gas-phase dissociation Ru(allyl)(CO)3⁺ → Ru(allyl)(CO)2⁺ + CO / ωB97M-V//ωB97X-D3(BJ) (remark: not checked against measurements; far from the other functionals) / dissociation energy D_0: 1.58 eV
the gas-phase dissociation Pd(allyl)⁻ (rearranged) → Pd + allyl⁻ / ωB97M-V//ωB97X-D3(BJ) (remark: not checked against measurements) / dissociation energy D_0: 1.77 eV
gas-phase dissociation TaCl(OEt)⁻ → Ta(OEt)⁻ + Cl / ωB97M-V//ωB97X-D3(BJ) (remark: not checked against measurements; a ground state's spin is unsure) / dissociation energy D_0: 5.97 eV
gas-phase dissociation InF3(NHMe2)⁺ (in loosely held pieces) → InF2(NHMe2)⁺ + F / ωB97M-V//ωB97X-D3(BJ) (remark: not checked against measurements) / dissociation energy D_0: 2.83 eV
the gas-phase dissociation TiF4(CO)⁺ (in loosely held pieces) → TiF4 + CO⁺ / ωB97M-V//ωB97X-D3(BJ) (remark: not checked against measurements; DFT may falsely share the charge between the ion's pieces) / dissociation energy D_0: 1.96 eV
gas-phase dissociation Nb(OEt)4⁻ → Nb(OEt)3⁻ + OEt / ωB97M-V//ωB97X-D3(BJ) (remark: not checked against measurements; a structure keeps a stray imaginary mode) / dissociation energy D_0: 4.39 eV
gas-phase dissociation InMeCl⁺ → InMe⁺ + Cl / ωB97M-V//ωB97X-D3(BJ) (remark: not checked against measurements) / dissociation energy D_0: 3.26 eV
gas-phase dissociation TaCl4(dmae)⁻ → TaCl3(dmae) + Cl⁻, dmae: 2-dimethylaminoethoxo / ωB97M-V//ωB97X-D3(BJ) (remark: not checked against measurements) / dissociation energy D_0: 2.28 eV
loss of Cl⁺ from gas-phase NbOCl2⁺ leaving neutral NbOCl / ωB97M-V//ωB97X-D3(BJ) (remark: not checked against measurements) / dissociation energy D_0: 9.07 eV
the gas-phase dissociation Ru(allyl)I(CO)⁺ → Ru(allyl)(CO)⁺ + I / ωB97M-V//ωB97X-D3(BJ) (remark: not checked against measurements) / dissociation energy D_0: 1.67 eV
gas-phase reaction HSCH2CH2SH⁻ (weakly bound complex) → HSCH2CH2S + H⁻, parent molecule: 1,2-ethanedithiol / ωB97M-V//ωB97X-D3(BJ) (remark: not checked against measurements; the ion is at best metastable) / dissociation energy D_0: 2.64 eV
gas-phase dissociation GaEtCl⁻ → GaEt + Cl⁻ / ωB97M-V//ωB97X-D3(BJ) (remark: not checked against measurements) / dissociation energy D_0: 1.29 eV
the gas-phase dissociation Zr(OMe)4(NH3)⁺ → Zr(OMe)3(NH3)⁺ + OCH3 / ωB97M-V//ωB97X-D3(BJ) (remark: not checked against measurements) / dissociation energy D_0: 1.00 eV
gas-phase dissociation InMeI2⁺ → InI2 + CH3⁺ / ωB97M-V//ωB97X-D3(BJ) (remark: not checked against measurements) / dissociation energy D_0: 3.45 eV
gas-phase reaction Si(O)H⁻ → SiO + H⁻ / ωB97M-V//ωB97X-D3(BJ) (remark: not checked against measurements) / dissociation energy D_0: 2.08 eV
gas-phase dissociation SiMe3(vinyl)⁺ → SiMe3 + C2H3⁺ / ωB97M-V//ωB97X-D3(BJ) (remark: not checked against measurements) / dissociation energy D_0: 3.73 eV